Computed values

1. one added water molecule (whole or as two hydroxyls) in amorphous In-Ga oxide (In:Ga = 1:2), at a site beside a void where it rests at charge 0 as two hydroxyls, with O bonded to Ga at 1.85 Å, Ga at 1.87 Å, and O bonded to In at 2.18 Å, In at 2.22 Å, Ga at 2.25 Å: DD-PBE0 (remark: a learned potential made the glass; not checked against measurements, and a related check on crystals missed; one site in one model) ΔE(molecule → 2 OH) -0.45 eV
2. one added water molecule (whole or as two hydroxyls) in amorphous In-Zn oxide (In:Zn = 1:1), at a site beside a void where it rests at charge 0 as two hydroxyls, with O bonded to Zn at 1.98 Å, Zn at 2.08 Å, In at 2.32 Å, and O bonded to Zn at 2.03 Å, Zn at 2.03 Å, In at 2.24 Å: DFT-HSE06 (remark: a learned potential made the glass; not checked against measurements, and a related check on crystals missed; one site in one model; includes a lasting rearrangement of the glass) ΔE(molecule → 2 OH) -1.60 eV
3. one added water molecule (whole or as two hydroxyls) in amorphous InGaZnO4 (cooled at 270 K/ps), at a site beside a void where it rests at charge 0 as two hydroxyls, with O bonded to Ga at 1.91 Å, In at 2.22 Å, Zn at 2.35 Å, and O bonded to Zn at 2.00 Å, Zn at 2.06 Å, In at 2.25 Å: DFT-r2SCAN (remark: a learned potential made the glass; not checked against measurements, and a related check on crystals missed; one site in one model; includes a lasting rearrangement of the glass) ΔE(molecule → 2 OH) -0.90 eV
4. one added water molecule (whole or as two hydroxyls) in amorphous Ga-Zn oxide (Ga:Zn = 1:5), at a site beside a void where it rests at charge 0 as two hydroxyls, with O bonded to Zn at 2.01 Å, Zn at 2.05 Å, Zn at 2.09 Å, and O bonded to Ga at 1.94 Å, Zn at 2.07 Å, Zn at 2.12 Å: HSE06 (relaxed in HSE06) (remark: a learned potential made the glass; not checked against measurements, and a related check on crystals missed; one site in one model; includes a lasting rearrangement of the glass) ΔE(molecule → 2 OH) -0.38 eV
5. one added water molecule (whole or as two hydroxyls) in amorphous In-Ga-Zn oxide (In:Ga:Zn = 5:1:6), at a site beside a void where it rests at charge 0 as two hydroxyls, with O bonded to In at 2.18 Å, In at 2.29 Å, In at 2.34 Å, and O bonded to Zn at 1.98 Å, In at 2.18 Å: DD-PBE0 (remark: a learned potential made the glass; not checked against measurements, and a related check on crystals missed; one site in one model; includes a lasting rearrangement of the glass) ΔE(molecule → 2 OH) -0.42 eV
6. one H2O molecule incorporated in a-In2O3 (intact or as two OH groups), at a site beside a void where it rests at charge 0 as two hydroxyls, with O bonded to In at 2.19 Å, In at 2.20 Å, In at 2.62 Å, and O bonded to In at 2.21 Å, In at 2.23 Å: HISS (remark: a learned potential made the glass; not checked against measurements, and a related check on crystals missed; one site in one model) ΔE(molecule → 2 OH) -0.26 eV
7. H2O impurity (one molecule, intact or as two OH) in amorphous 1:3:6 In-Ga-Zn oxide, at a site beside a void where it rests at charge 0 as two hydroxyls, with O bonded to Zn at 1.93 Å, Zn at 1.93 Å, and O bonded to Ga at 1.86 Å, Zn at 1.92 Å: HISS (remark: a learned potential made the glass; not checked against measurements, and a related check on crystals missed; one site in one model; includes a lasting rearrangement of the glass) ΔE(molecule → 2 OH) -0.84 eV
8. H2O impurity (one molecule, intact or as two OH) in amorphous 2:3:1 In-Ga-Zn oxide, at a site beside a void where it rests at charge 0 as two hydroxyls, with O bonded to In at 2.09 Å, In at 2.21 Å, and O bonded to Zn at 1.94 Å, In at 2.14 Å: DD-PBE0 (remark: a learned potential made the glass; not checked against measurements, and a related check on crystals missed; one site in one model) ΔE(molecule → 2 OH) -0.57 eV
9. one added water molecule (whole or as two hydroxyls) in amorphous In-Ga oxide (In:Ga = 3:1), at a site beside a void where it rests at charge 0 as two hydroxyls, with O bonded to Ga at 1.97 Å, In at 2.23 Å, In at 2.63 Å, and O bonded to Ga at 1.91 Å, In at 2.28 Å: DD-PBE0 (remark: a learned potential made the glass; not checked against measurements, and a related check on crystals missed; one site in one model) ΔE(molecule → 2 OH) -0.87 eV
10. H2O impurity (one molecule, intact or as two OH) in amorphous 2:1:1 In-Ga-Zn oxide, at a site beside a void where it rests at charge 0 as two hydroxyls, with O bonded to Zn at 2.06 Å, In at 2.11 Å, and O bonded to Ga at 1.85 Å, Zn at 2.04 Å: HISS (remark: a learned potential made the glass; not checked against measurements, and a related check on crystals missed; one site in one model) ΔE(molecule → 2 OH) -0.63 eV
11. H2O impurity (one molecule, intact or as two OH) in amorphous 4:2:3 In-Ga-Zn oxide, at a site beside a void where it rests at charge 0 as two hydroxyls, with O bonded to Zn at 2.02 Å, In at 2.18 Å, In at 2.43 Å, and O bonded to Zn at 2.01 Å, Zn at 2.07 Å, In at 2.42 Å: HISS (remark: a learned potential made the glass; not checked against measurements, and a related check on crystals missed; one site in one model) ΔE(molecule → 2 OH) -0.31 eV
12. one added water molecule (whole or as two hydroxyls) in amorphous In-Ga oxide (In:Ga = 1:5), at a site beside a void where it rests at charge 0 as two hydroxyls, with O bonded to Ga at 1.88 Å, Ga at 1.90 Å, and O bonded to Ga at 1.96 Å, Ga at 2.10 Å: HISS (remark: a learned potential made the glass; not checked against measurements, and a related check on crystals missed; one site in one model) ΔE(molecule → 2 OH) -0.28 eV
13. H2O impurity (one molecule, intact or as two OH) in amorphous 1:1:2 In-Ga-Zn oxide, at a site beside a void where it rests at charge 0 as two hydroxyls, with O bonded to Ga at 1.87 Å, Zn at 2.03 Å, and O bonded to Zn at 2.04 Å, Zn at 2.19 Å, In at 2.19 Å: HISS (remark: a learned potential made the glass; not checked against measurements, and a related check on crystals missed; one site in one model; includes a lasting rearrangement of the glass) ΔE(molecule → 2 OH) -0.49 eV
14. one added water molecule (whole or as two hydroxyls) in amorphous In-Zn oxide (In:Zn = 5:1), at a site beside a void where it rests at charge 0 as two hydroxyls, with O bonded to Zn at 2.01 Å, Zn at 2.06 Å, In at 2.16 Å, and O bonded to In at 2.25 Å, In at 2.27 Å, In at 2.28 Å: HISS (remark: a learned potential made the glass; not checked against measurements, and a related check on crystals missed; one site in one model; includes a lasting rearrangement of the glass) ΔE(molecule → 2 OH) -0.70 eV
15. H2O impurity (one molecule, intact or as two OH) in amorphous 1:1:4 In-Ga-Zn oxide, at a site beside a void where it rests at charge 0 as two hydroxyls, with O bonded to Zn at 2.11 Å, In at 2.26 Å, and O bonded to Zn at 1.97 Å, Zn at 2.08 Å, Zn at 2.18 Å: DFT-r2SCAN (remark: a learned potential made the glass; not checked against measurements, and a related check on crystals missed; one site in one model; includes a lasting rearrangement of the glass) ΔE(molecule → 2 OH) -0.49 eV
16. H2O impurity (one molecule, intact or as two OH) in amorphous 3:1:2 In-Ga-Zn oxide, at a site beside a void where it rests at charge 0 as two hydroxyls, with O bonded to Zn at 2.05 Å, In at 2.23 Å, In at 2.36 Å, and O bonded to In at 2.07 Å, In at 2.15 Å: HSE06 (relaxed in HSE06) (remark: a learned potential made the glass; not checked against measurements, and a related check on crystals missed; one site in one model) ΔE(molecule → 2 OH) -0.35 eV
17. H2O impurity (one molecule, intact or as two OH) in amorphous 3:1:1 In-Ga-Zn oxide, at a site beside a void where it rests at charge 0 as two hydroxyls, with O bonded to Ga at 1.89 Å, In at 2.23 Å, and O bonded to Ga at 1.97 Å, In at 2.23 Å: HSE06 (relaxed in HSE06) (remark: a learned potential made the glass; not checked against measurements, and a related check on crystals missed; one site in one model) ΔE(molecule → 2 OH) -0.23 eV
18. H2O impurity (one molecule, intact or as two OH) in amorphous 1:4:1 In-Ga-Zn oxide, at a site beside a void where it rests at charge 0 as two hydroxyls, with O bonded to Ga at 2.01 Å, In at 2.11 Å, and O bonded to Ga at 1.93 Å, In at 2.33 Å: DFT-HSE06 (remark: a learned potential made the glass; not checked against measurements, and a related check on crystals missed; one site in one model) ΔE(molecule → 2 OH) -0.67 eV
19. one added water molecule (whole or as two hydroxyls) in amorphous In-Zn oxide (In:Zn = 1:5), at a site beside a void where it rests at charge 0 as two hydroxyls, with O bonded to Zn at 1.94 Å, Zn at 1.98 Å, Zn at 2.30 Å, and O bonded to Zn at 1.97 Å, Zn at 2.16 Å, Zn at 2.22 Å: DFT-r2SCAN (remark: a learned potential made the glass; not checked against measurements, and a related check on crystals missed; one site in one model) ΔE(molecule → 2 OH) -1.03 eV
20. H2O impurity (one molecule, intact or as two OH) in amorphous 3:2:1 In-Ga-Zn oxide, at a site beside a void where it rests at charge 0 as two hydroxyls, with O bonded to Ga at 1.96 Å, In at 2.11 Å, and O bonded to Ga at 2.01 Å, Zn at 2.15 Å, In at 2.28 Å: HSE06 (relaxed in HSE06) (remark: a learned potential made the glass; not checked against measurements, and a related check on crystals missed; one site in one model) ΔE(molecule → 2 OH) -0.81 eV
21. H2O impurity (one molecule, intact or as two OH) in amorphous 1:2:1 In-Ga-Zn oxide, averaged over sites neighbouring voids: HSE06 (relaxed in HSE06) (remark: a learned potential made the glass; not checked against measurements, and a related check on crystals missed) ΔE(molecule → 2 OH) -0.54 eV
22. H2O impurity (one molecule, intact or as two OH) in amorphous 2:1:3 In-Ga-Zn oxide, at a site beside a void where it rests at charge 0 as two hydroxyls, with O bonded to Ga at 2.02 Å, In at 2.12 Å, and O bonded to Ga at 1.89 Å, Zn at 2.06 Å, In at 2.43 Å: HSE06 (relaxed in HSE06) (remark: a learned potential made the glass; not checked against measurements, and a related check on crystals missed; one site in one model) ΔE(molecule → 2 OH) -0.53 eV
23. H2O impurity (one molecule, intact or as two OH) in amorphous 1:3:2 In-Ga-Zn oxide, averaged over sites neighbouring voids: DD-PBE0 (remark: a learned potential made the glass; not checked against measurements, and a related check on crystals missed) ΔE(molecule → 2 OH) -0.50 eV
24. one added water molecule (whole or as two hydroxyls) in amorphous In-Zn oxide (In:Zn = 1:2), at a site beside a void where it rests at charge 0 as two hydroxyls, with O bonded to Zn at 1.95 Å, In at 2.19 Å, Zn at 2.29 Å, and O bonded to Zn at 1.96 Å, Zn at 1.98 Å, Zn at 2.46 Å: DD-PBE0 (remark: a learned potential made the glass; not checked against measurements, and a related check on crystals missed; one site in one model) ΔE(molecule → 2 OH) -1.12 eV